{"compound": "Mg/W co-substituted wurtzite GaN with cation-site fractions of 25% Mg and 8.33% W", "system": "stress-free, one Ga32Mg12W4N48 SQS, most favourable unconstrained ferroelectric reversal path identified in a cell of 48 f.u.", "method": "HSE06 on r2SCAN+rVV10 geometries", "remark": "not checked against measurements", "ferroelectric switching barrier [meV per formula unit]": 103.8}